Calculated properties

HSE06 on r2SCAN geometries run on a-InGaZnO4 (cooling rate 270 K/ps), O atom (bonded to 3 In and 1 Zn; 2.64 Å from the defect) at interstitial H (charge -1; as H on metal; nearest metals In at 1.8 Å, Zn at 2.1 Å, In at 2.8 Å, Ga at 3.1 Å and Zn at 3.3 Å) (remark: such values missed their lab check; a learned potential made the glass; usually not the lowest form at this charge; includes a lasting rearrangement of the glass) finished: quadrupole coupling C_Q of ¹⁷O = -3.62 MHz